{"formula": "RaHfO3", "sg": "Pm-3m", "xc": "B3PW91", "computed max. energy gap near E_F [eV]": 5.452, "computed HOMO-LUMO energy gap ΔE_HL [eV]": 5.452}
{"formula": "triclinic Au2Ca5", "sg": "No. 2", "xc": "DFT (r2SCAN)", "lattice parameter a [Å]": 6.907, "length of lattice vector b [Å]": 7.728, "c [Å]": 9.060}
{"formula": "rhombohedral VLiSe2", "sg": "No. 160", "xc": "DFT-PBEsol", "Debye characteristic temperature from elastic data [K]": 386.4}
{"formula": "tetragonal strontium hafnate", "sg": "No. 140", "case": "Mo-on-Sr substitution, 1 in every 8 substituted", "xc": "DFT-PBEsol", "net spin magnetic moment per cell [μB]": 4, "largest on-site spin moment [μB]": 2.536}
{"formula": "monoclinic Cd3MnMg4S4Te4", "sg": "No. 8", "xc": "DFT (r2SCAN)", "heat of formation [eV/atom]": -1.0}
{"formula": "trigonal Cd6Se5Te", "sg": "No. 157", "case": "(10-10) face, d_slab = 6.5 Å", "xc": "bond-order (force field)", "surface energy per unit area [J m-2]": 0.7}
{"formula": "TiRh6Al5", "sg": "Cmmm", "case": "(010) surface, 19.0 Å film", "xc": "DFT (r2SCAN)", "electron work function [eV]": 5.0}
{"formula": "orthorhombic Hf2PbBaO6", "sg": "No. 38", "case": "Ga-on-Pb substitution, 1 in every 4 substituted", "xc": "DFT (r2SCAN)", "net spin magnetic moment per cell [μB]": 1, "largest on-site spin moment [μB]": 0.228}
{"formula": "cubic NiFr2Cl6", "sg": "No. 225", "case": "(110) face, d_slab = 7.3 Å", "xc": "hybrid DFT (HSE06)", "surface energy per unit area [J m-2]": 0.1}
{"formula": "monoclinic ReMoS4", "sg": "No. 8", "case": "two-dimensional structure, 1L", "xc": "r2SCAN+rVV10+SOC", "remark": "doubtful: it includes the strain energy of another functional's geometry", "heat of formation [eV/atom]": -0.7}
{"formula": "IrNi3Se8", "sg": "P-3m1", "xc": "vdW-DF-cx", "remark": "doubtful: it includes the strain energy of another functional's geometry", "heat of formation [eV/atom]": -0.3}
{"formula": "tetragonal ordered Hf0.5Ti0.5Ga", "sg": "No. 123", "case": "W-on-Hf substitution, 1 in every 8 substituted", "xc": "DFT (r2SCAN)", "lattice parameter a [Å]": 4.061, "c [Å]": 4.020, "mean dopant–neighbour distance over the 12 closest atoms [Å]": 2.800, "relative change in mean atomic volume [%]": -1.323}